DFT results

monoclinic HfO2 in P21/c, Sc on Hf's site next to Zr on Hf's site, charge 0, spin 1/2, about C1 symmetry, nucleus: Hf with 7 O at 2.04 to 2.23 Å, 2.23 Å from the atom with the most spin | PBEsol on HSE06 geometries (remark: the isotropic part lacks core polarization) | isotropic hyperfine coupling constant of ¹⁷⁷Hf -10.7 MHz | ¹⁷⁷Hf anisotropic hyperfine parameter b (A∥ = a + 2b) -0.36 MHz
wurtzite aluminum nitride in P6₃mc, #186, Hf(Al)–Mg(Al) center, charge -1, spin 1/2, about Cs symmetry, nucleus: Hf with 5 N at 2.04 to 2.92 Å, part of the defect and with the most spin | DFT-HSE06 (remark: hardly checked against measurements for such a metal; the orbital term is left out, and may be large; the isotropic part lacks core polarization) | isotropic hyperfine coupling constant of ¹⁷⁷Hf 89.5 MHz | ¹⁷⁷Hf anisotropic hyperfine parameter b (A∥ = a + 2b) 24.9 MHz
ordered Hf₀.₅Zr₀.₅O₂ in Pc, #7, F(O)–Y(Zr) center, polar orthorhombic phase, Hf and Zr in alternate (001) planes, charge -1, spin 1/2, on the O site with 1 Hf and 2 Zr at a mean 2.11 Å, about C1 symmetry, nucleus: Hf with 7 O at 2.05 to 2.25 Å, 3.24 Å from the atom with the most spin | DD-PBE0 on HSE06 geometries (remark: hardly checked against measurements for such a metal; this charge is never the stable one; the isotropic part lacks core polarization) | isotropic hyperfine coupling constant of ¹⁷⁷Hf -7.52 MHz | ¹⁷⁷Hf anisotropic hyperfine parameter b (A∥ = a + 2b) 2.55 MHz
hafnon (hafnium silicate), Si(Hf)–Hᵢ center, charge +2, spin 1/2, about C1 symmetry, nucleus: Hf with 8 O at 2.05 to 2.56 Å, 2.15 Å from the atom with the most spin | DFT-HSE06 (remark: the isotropic part lacks core polarization) | isotropic hyperfine coupling constant of ¹⁷⁷Hf -16.3 MHz | ¹⁷⁷Hf anisotropic hyperfine parameter b (A∥ = a + 2b) 0.59 MHz
bixbyite indium oxide, Hf(In)–Fᵢ center, charge +1, spin 1/2, on the In site with 6 O at a mean 2.19 Å, about C1 symmetry, nucleus: Hf with 1 F at 2.07 Å and 6 O at 2.07 to 2.17 Å, part of the defect, 2.12 Å from the atom with the most spin | r2SCAN on HSE06 geometries (remark: a lower, rearranged state exists; the isotropic part lacks core polarization) | isotropic hyperfine coupling constant of ¹⁷⁷Hf -15.3 MHz | ¹⁷⁷Hf anisotropic hyperfine parameter b (A∥ = a + 2b) 0.49 MHz